crystal; system; method; remark; result
gas-phase formation of Cu(C2H5) and Zn(C2H5)I from CuI and Zn(C2H5)2 via ligand exchange; -; PW6B95-D3(BJ)//ωB97X-D3(BJ); not checked against measurements; enthalpy change of the reaction at 298 K 1.9 kJ mol⁻¹
neutral Rb atom interacting with a neutral Sr atom in vacuum; lowest electronic state found, relative to the separate atoms; scalar-relativistic MP2; not checked against measurements; "interatomic potential energy U(r) at r = 1.4 Å 52.09 eV; interatomic potential energy U(r) at r = 1.5 Å 37.86 eV; interatomic potential energy U(r) at r = 1.6 Å 27.83 eV; interatomic potential energy U(r) at r = 1.8 Å 15.58 eV; interatomic potential energy U(r) at r = 2 Å 8.964 eV; interatomic potential energy U(r) at r = 2.2 Å 5.521 eV"
gaseous SiI3N(C(CH3)(NCH3))(CH3); 10 Pa in 100 Pa of N2; unimolecular rate theory on r2SCAN-D4//PBE0-D3(BJ); "the same calculation in ωB97M-V missed its lab check on main-group rates; faster routes may be missing"; "log k upper limit (base 10, k in s⁻¹) for total one-step unimolecular decomposition at 100 °C -17.4; log k upper limit (base 10, k in s⁻¹) for total one-step unimolecular decomposition at 200 °C -10.0; log k upper limit (base 10, k in s⁻¹) for total one-step unimolecular decomposition at 300 °C -5.2; log k upper limit (base 10, k in s⁻¹) for total one-step unimolecular decomposition at 400 °C -1.8; conservative (lower-bound) decomposition temperature, total one-step unimolecular rate of 0.01 s⁻¹ 395 °C"
gas-phase dissociative ionization e⁻ + CuCp(OH2) → Cu(OH2) + Cp⁺ + 2 e⁻; -; ωB97M-V//ωB97X-D3(BJ); not checked against measurements; 0 K thermochemical limit for the reaction 11.33 eV